Calculated properties

With r2SCAN, we obtain for tetragonal NbV4Cr5 (P4/mmm) a niobium 4d density of states at the Fermi energy per eV per niobium atom of 0.52, a vanadium 3d density of states at the Fermi energy per eV per vanadium atom of 1.00 and a chromium 3d density of states at the Fermi energy per eV per chromium atom of 0.73.
Calculations on monoclinic Mg2Ti3VS8 (Cm) with r2SCAN yield a titanium 3d density of states at the Fermi energy per eV per titanium atom of 0.66, a vanadium 3d density of states at the Fermi energy per eV per vanadium atom of 0.23 and a sulfur 3p density of states at the Fermi energy per eV per sulfur atom of 0.045.
With r²SCAN+rVV10, we obtain for rhombohedral Rb3Ce3GeS8 (R-3m) a cerium 5d density of states at the Fermi energy per eV per cerium atom of 0.007, a cerium 4f density of states at the Fermi energy per eV per cerium atom of 4.57, a germanium 4s density of states at the Fermi energy per eV per germanium atom of 0.004, a germanium 4p density of states at the Fermi energy per eV per germanium atom of 0.002 and a sulfur 3p density of states at the Fermi energy per eV per sulfur atom of 0.005.
Calculations on AgSb2S4 (C2/c) with r2SCAN yield a silver 4d density of states at the Fermi energy per eV per silver atom of 0.12, an antimony 5s density of states at the Fermi energy per eV per antimony atom of 0.24, an antimony 5p density of states at the Fermi energy per eV per antimony atom of 0.024 and a sulfur 3p density of states at the Fermi energy per eV per sulfur atom of 0.42.
With r²SCAN+rVV10, we obtain for tetragonal MgZrBi2 (P4/mmm) a zirconium 4d density of states at the Fermi energy per eV per zirconium atom of 1.05, a bismuth 6s density of states at the Fermi energy per eV per bismuth atom of 0.031 and a bismuth 6p density of states at the Fermi energy per eV per bismuth atom of 0.32.
With r2SCAN, we obtain for cubic PrB6 (Pm-3m) a praseodymium 5d density of states at the Fermi energy per eV per praseodymium atom of 0.34 and a boron 2p density of states at the Fermi energy per eV per boron atom of 0.056.
Calculations on tetragonal WFeAl (I4mm) with r2SCAN yield a tungsten 5d density of states at the Fermi energy per eV per tungsten atom of 0.59, an iron 3d density of states at the Fermi energy per eV per iron atom of 0.48 and an aluminum 3p density of states at the Fermi energy per eV per aluminum atom of 0.10.
With r2SCAN, we obtain for tetragonal Ti4Sn2C (I4/mmm) a titanium 3d density of states at the Fermi energy per eV per titanium atom of 0.65, a tin 5s density of states at the Fermi energy per eV per tin atom of 0.005, a tin 5p density of states at the Fermi energy per eV per tin atom of 0.076 and a carbon 2p density of states at the Fermi energy per eV per carbon atom of 0.019.